Simulation summary

| Compound | Symmetry | Case | Method | Remark | Density of states within about 0.4 eV of the Fermi level [states/eV per atom] |
|---|---|---|---|---|---|
| ordered W0.5Mo0.5N | P6_3/mmc, no. 194 | - | LDA | - | 0.401 |
| LiPt6Zn | P4/mmm, no. 123 | neutral B_i, 32-atom cell | r²SCAN | - | 0.656 |
| Al4N3P | Amm2, no. 38 | neutral V_N (site 1 of 2), 32-atom cell | PBEsol | - | 0.126 |
| Rh2Sn | Pnma, no. 62 | - | r²SCAN | - | 0.685 |
| Ti2CN | R-3m | P substituting for N, 14.3% P | MS2 | - | 0.313 |
| ordered Ga0.6In0.4Sb | R3m, no. 160 | neutral Ga_Sb (site 1 of 5), 30-atom cell | r²SCAN | - | 0.170 |
| TiNbN2 | I4_1/amd, no. 141 | - | AM05 | - | 0.446 |
| Au5CuSn6 | P-3m1, no. 164 | Pd_Au (site 2 of 3), 20% Pd | LDA | - | 0.387 |
| TiTaSi2 | Immm | - | PBE | - | 0.502 |
| CoNi3Si8 | Cmmm, no. 65 | As_Si (next to 2 Co, 2 Ni and 6 Si), 6.25% As | r²SCAN | - | 0.216 |
| ordered W0.5Mo0.5Te2 | P2_1/m, no. 11 | - | PBE | - | 0.317 |
| NbW2MoS8 | P-6m2, no. 187 | - | vdW-DF | doubtful | 0.189 |